Simulation summary

| formula | symmetry | functional | remark | magnetization M [Bohr magnetons per atom] |
|---|---|---|---|---|
| Fe₅Co₆Si | Immm | r2SCAN meta-GGA | - | 2.11 |
| Ba₂Ag₂HfSe₅ | C2/m | r²SCAN+rVV10 | - | 0.00 |
| ordered InSb₀.₅P₀.₅ | I4̄2d | r²SCAN+rVV10 | - | 0.00 |
| A15 Mo3Pt | Pm-3n | r2SCAN meta-GGA | - | 0.00 |
| Ni2Ge | Pnma | r2SCAN meta-GGA | - | 0.00 |
| Hf3N4 | Pnma | r²SCAN+rVV10 | - | 0.00 |
| ordered TiIn₀.₈Al₀.₂ | P4/mmm | r2SCAN meta-GGA | the magnetic order is undecided | 0.00 |
| ordered CdTe₀.₂₅Se₀.₅S₀.₂₅ | I4̄2m | r²SCAN+rVV10 | - | 0.00 |
| Sc₄Pt₇Ge₆ | Im3̄m | r2SCAN meta-GGA | - | 0.00 |
| YNi2 | Fd-3m | r2SCAN meta-GGA | - | 0.00 |
| GdZnIn | P6₃/mmc | r2SCAN meta-GGA | - | 2.51 |
| cubic perovskite barium zirconate | - | HSE06 hybrid DFT | - | 0.00 |
| K3Mn2O8 | R-3m | r²SCAN+U | the magnetic order is undecided | 0.08 |
| Cd₃AsI₃ | Pm | r²SCAN+rVV10 | - | 0.00 |
| MgSnO3 | R3c | r2SCAN meta-GGA | - | 0.00 |
| Sc₂TeSe₂ | Immm | r²SCAN+rVV10 | - | 0.00 |
| GdHg3 | P63/mmc | r2SCAN meta-GGA | - | 0.00 |
| potassium ferrate | Pnma | r²SCANh | - | 0.00 |
| MnFeGa₂ | P4/mmm | r2SCAN meta-GGA | - | 0.00 |
| orthorhombic silicon diselenide | Ibam | r²SCAN+rVV10 | - | 0.00 |
| Li2BaSiTe4 | I-42m | r²SCAN+rVV10 | - | 0.00 |
| LaCrO4 | P21/c | HSE06 hybrid DFT | - | 0.17 |
| CaPrNi₂O₆ | Pmn2₁ | r2SCAN meta-GGA | 4f moments left out | 0.10 |
| orthorhombic bismuth metasilicate | Cmc2₁ | r2SCAN meta-GGA | - | 0.00 |